V8Ni (100) (I4/mmm), slab thickness = 17.4 Å by DFT (PBEsol) -> mean distance to the nearest neighbour 2.496 Å, distance between the film's outermost nuclei 15.85 Å, shortest distance between two atoms 2.399 Å
Sc5IrZn4 (P4/mmm), (110) surface, 9.3 Å film by DFT (r2SCAN) -> mean distance to the nearest neighbour 2.781 Å, distance between the film's outermost nuclei 7.138 Å, shortest distance between two atoms 2.626 Å
HfTi2Ga2 (100) (P4/mbm), slab thickness = 7.2 Å by DFT (r2SCAN) -> mean distance to the nearest neighbour 2.661 Å, distance between the film's outermost nuclei 5.894 Å, shortest distance between two atoms 2.584 Å
LiSnS2 (R-3m), (10-10) surface, 6.5 Å film by DFT (r2SCAN) -> mean distance to the nearest neighbour 2.455 Å, distance between the film's outermost nuclei 5.371 Å, shortest distance between two atoms 2.342 Å
TiSn2Pt2Se10 (C2/m), sheet, 2 layers by r²SCAN+D3(BJ) -> mean distance to the nearest neighbour 2.557 Å, height between the outermost atoms 9.143 Å, mean spacing of the layers 5.955 Å
HfTiN2 (11-20) (P6_3/mmc), slab thickness = 4.6 Å by DFT (r2SCAN) -> mean distance to the nearest neighbour 2.027 Å, distance between the film's outermost nuclei 3.113 Å, shortest distance between two atoms 1.924 Å
tetragonal YNbO4 (I41/a), (101) surface, 14.0 Å film by DFT (r2SCAN) -> mean distance to the nearest neighbour 1.941 Å, distance between the film's outermost nuclei 13.30 Å, shortest distance between two atoms 1.832 Å
Mg3AgCu2 (110) (P4/mmm), slab thickness = 4.4 Å by DFT (r2SCAN) -> mean distance to the nearest neighbour 2.659 Å, distance between the film's outermost nuclei 3.216 Å, shortest distance between two atoms 2.590 Å
IrAgGe2 (100) (Pmn2_1), slab thickness = 5.5 Å by DFT (PBEsol) -> mean distance to the nearest neighbour 2.449 Å, distance between the film's outermost nuclei 5.211 Å, shortest distance between two atoms 2.325 Å
LaYAgCu (110) (P4mm), slab thickness = 5.0 Å by DFT (r2SCAN) -> mean distance to the nearest neighbour 2.807 Å, distance between the film's outermost nuclei 2.897 Å, shortest distance between two atoms 2.722 Å
SrCuMnSe3 (110) (Cmcm), slab thickness = 3.7 Å by DFT (r2SCAN) -> mean distance to the nearest neighbour 2.470 Å, distance between the film's outermost nuclei 2.649 Å, shortest distance between two atoms 2.318 Å
SbSeCl (R-3m), two-dimensional structure, 1-layer by HSE06+D3 -> mean distance to the nearest neighbour 2.791 Å, height between the outermost atoms 3.213 Å, lattice constant a 3.979 Å
Na2HgF4 (001) (C2/m), slab thickness = 5.1 Å by hybrid DFT (HSE06) -> mean distance to the nearest neighbour 2.253 Å, distance between the film's outermost nuclei 2.640 Å, shortest distance between two atoms 2.204 Å
Ta5W4 (110) (I4/mmm), slab thickness = 13.7 Å by DFT (r2SCAN) -> mean distance to the nearest neighbour 2.745 Å, distance between the film's outermost nuclei 11.32 Å, shortest distance between two atoms 2.734 Å
HfTi2V2N5 (110) (I4/mmm), slab thickness = 4.2 Å by DFT (r2SCAN) -> mean distance to the nearest neighbour 2.041 Å, distance between the film's outermost nuclei 2.470 Å, shortest distance between two atoms 2.025 Å
Ba2La4Sb3O2 (101) (I4/mmm), slab thickness = 9.7 Å by DFT (r2SCAN) -> mean distance to the nearest neighbour 2.739 Å, distance between the film's outermost nuclei 8.767 Å, shortest distance between two atoms 2.354 Å
SrAu2AgGe, (010)-cut slab, ~9 Å slab cut parallel to {100} of the tetragonal parent structure, with Sn occupying the outermost Ge sites by DFT (PBEsol) -> mean distance to the nearest neighbour 2.722 Å, height between the outermost atoms 8.340 Å, distance from a replaced site to the nearest atom of the rest of the film 2.657 Å
Mg6RhBi2 (P-62m), (10-10) surface, 14.0 Å film by DFT (r2SCAN) -> mean distance to the nearest neighbour 2.784 Å, distance between the film's outermost nuclei 11.86 Å, shortest distance between two atoms 2.606 Å
Cs2InCrI6 (110) (Fm-3m), slab thickness = 8.3 Å by hybrid DFT (HSE06) (remark: not the ground state) -> mean distance to the nearest neighbour 3.027 Å, distance between the film's outermost nuclei 7.542 Å, shortest distance between two atoms 2.688 Å
MoCo2Ni (I-4m2), (100) surface, 5.3 Å film by DFT (r2SCAN) -> mean distance to the nearest neighbour 2.479 Å, distance between the film's outermost nuclei 3.658 Å, shortest distance between two atoms 2.452 Å
V4AgTe8 (001) (F-43m), slab thickness = 10.9 Å by DFT (r2SCAN) -> mean distance to the nearest neighbour 2.692 Å, distance between the film's outermost nuclei 9.094 Å, shortest distance between two atoms 2.575 Å
Sc3PtZn3Si2 (10-10) (P-62m), slab thickness = 22.5 Å by DFT (r2SCAN) -> mean distance to the nearest neighbour 2.589 Å, distance between the film's outermost nuclei 21.50 Å, shortest distance between two atoms 2.495 Å
SrZn2In (R3m), (11-20) surface, 8.8 Å film by DFT (r2SCAN) -> mean distance to the nearest neighbour 2.786 Å, distance between the film's outermost nuclei 6.816 Å, shortest distance between two atoms 2.494 Å
Hf2Al (I4/mcm), (100) surface, 6.8 Å film by DFT (r2SCAN) -> mean distance to the nearest neighbour 2.726 Å, distance between the film's outermost nuclei 4.601 Å, shortest distance between two atoms 2.621 Å